{"formula": "La3Cu3Si", "sg": "C2/m", "xc": "DFT-r2SCAN", "minimum copper–silicon bond distance d_min [Å]": 2.41, "shortest Cu–Cu distance [Å]": 2.54, "minimum lanthanum–copper bond distance d_min [Å]": 2.99, "minimum lanthanum–silicon bond distance d_min [Å]": 3.13}
{"formula": "MoRhP", "sg": "No. 189", "xc": "DFT-r2SCAN", "minimum rhodium–phosphorus bond distance d_min [Å]": 2.24, "minimum molybdenum–phosphorus bond distance d_min [Å]": 2.40}
{"formula": "Sr₅MgZn₄", "sg": "No. 123", "xc": "DFT-r2SCAN", "minimum strontium–zinc bond distance d_min [Å]": 3.33, "minimum strontium–magnesium bond distance d_min [Å]": 3.63}
{"formula": "MgZrTi3S8", "sg": "R-3m", "xc": "DFT-r2SCAN", "minimum titanium–sulfur bond distance d_min [Å]": 2.44, "minimum zirconium–sulfur bond distance d_min [Å]": 2.54, "minimum magnesium–sulfur bond distance d_min [Å]": 2.56}
{"formula": "SrAgAl₆", "sg": "No. 123", "xc": "DFT-r2SCAN", "shortest Al–Al distance [Å]": 2.59, "minimum silver–aluminum bond distance d_min [Å]": 2.64, "minimum strontium–aluminum bond distance d_min [Å]": 3.38}
{"formula": "C₁₃H₁₉ClO₄", "sg": "No. 4", "xc": "r2SCAN+rVV10", "minimum carbon–hydrogen bond distance d_min [Å]": 1.09, "shortest C–C distance [Å]": 1.33, "minimum carbon–oxygen bond distance d_min [Å]": 1.42, "minimum carbon–chlorine bond distance d_min [Å]": 1.82}
{"formula": "Y₈Cu₇MgO₂₀", "sg": "No. 1", "xc": "DFT-r2SCAN", "minimum copper–oxygen bond distance d_min [Å]": 1.92, "minimum magnesium–oxygen bond distance d_min [Å]": 1.98, "minimum yttrium–oxygen bond distance d_min [Å]": 2.20}
{"formula": "AgC₂N₂H₄S", "sg": "No. 2", "xc": "r2SCAN+rVV10", "minimum nitrogen–hydrogen bond distance d_min [Å]": 1.02, "minimum carbon–hydrogen bond distance d_min [Å]": 1.09, "minimum carbon–nitrogen bond distance d_min [Å]": 1.17, "minimum carbon–sulfur bond distance d_min [Å]": 1.63, "minimum silver–nitrogen bond distance d_min [Å]": 2.13}
{"formula": "W₃Mo₄", "sg": "No. 139", "xc": "DFT-r2SCAN", "shortest Mo–Mo distance [Å]": 2.73, "minimum tungsten–molybdenum bond distance d_min [Å]": 2.74}
{"formula": "Ca₂FeTaO₆", "sg": "No. 11", "xc": "r2SCAN+U", "minimum tantalum–oxygen bond distance d_min [Å]": 1.97, "minimum iron–oxygen bond distance d_min [Å]": 1.99, "minimum calcium–oxygen bond distance d_min [Å]": 2.31}
{"formula": "KMnPuTe3", "sg": "P21/m", "xc": "r2SCAN+rVV10", "minimum manganese–tellurium bond distance d_min [Å]": 2.68, "minimum plutonium–tellurium bond distance d_min [Å]": 3.11, "minimum potassium–tellurium bond distance d_min [Å]": 3.50}
{"formula": "Y₂NiIn", "sg": "No. 123", "xc": "DFT-r2SCAN", "minimum yttrium–nickel bond distance d_min [Å]": 2.93, "minimum yttrium–indium bond distance d_min [Å]": 3.29}